DFT results

compound	space group	experiment	functional	result
CsCuUTe3	Cmcm, #63	-	r²SCAN+rVV10	theoretical density 6.52 g/cc; formation energy with respect to competing phases -67 meV/atom; cohesion energy 4.04 eV atom⁻¹
Ag3O4	Pm-3n, #223	-	DFT (PBE)	theoretical density 6.60 g/cc; formation energy with respect to competing phases 139 meV/atom; cohesion energy 2.81 eV atom⁻¹; DOS at the Fermi level 0.36 per eV per atom
ThGeO4	I41/amd, #141	density = 7.08 g/cm³ (zircon (β), directly measured density)	r²SCAN+rVV10	theoretical density 7.14 g/cc; formation energy with respect to competing phases 19 meV/atom; cohesion energy 6.69 eV atom⁻¹
LiGeSbO4	P21, #4	-	r²SCAN+U	theoretical density 4.30 g/cc; formation energy with respect to competing phases 47 meV/atom